First-principles data

ordered Ga₀.₂₅Al₀.₇₅P (P4̄3m), Ir atom occupying a Ga lattice site (IrGa), alloy with an ordered atomic arrangement by DD-RSH-CAM -> distance from the Ir atom to its nearest neighbour, P (charge +2) 2.26 Å, displacement of the Ir atom from the lattice site (charge +2) 0.01 Å, distance from the Ir atom to its nearest neighbour, P (charge +1) 2.28 Å, displacement of the Ir atom from the lattice site (charge +1) 0.07 Å, distance from the Ir atom to its nearest neighbour, P (charge 0) 2.30 Å, displacement of the Ir atom from the lattice site (charge 0) 0.00 Å
Ga3AlP4 (P-43m), Ir on Ga's site, an ordered alloy by r2SCAN -> distance from the Ir atom to its nearest neighbour, P (charge +2) 2.28 Å, displacement of the Ir atom from the lattice site (charge +2) 0.02 Å, distance from the Ir atom to its nearest neighbour, P (charge +1) 2.29 Å, displacement of the Ir atom from the lattice site (charge +1) 0.08 Å